Formula; Method; Remark; Log10 of the forward rate constant in s⁻¹ (200 °C, per site at unit coverages); Log10 of the forward rate constant in s⁻¹ (300 °C, per site at unit coverages); Log10 of the forward rate constant in s⁻¹ (400 °C, per site at unit coverages); Log10 of the backward rate constant in s⁻¹ (300 °C, per site at unit coverages)
CH2CH2CO* + O* → CHCH2CO* + OH* step on the (100) surface of Ir; harmonic transition-state theory on optB88-vdW//rev-vdW-DF2; the same calculation in rev-vdW-DF2 missed its lab check on barriers; 2.6; 4.4; 5.6; 1.8